Computed values

Within DFT-r2SCAN, a (112̄0) slab of ordered In₀.₅Al₀.₅P₀.₅Sb₀.₅ (R3m, No. 160) (8.6 Å thick) is found to have an ionization potential of 5.31 eV.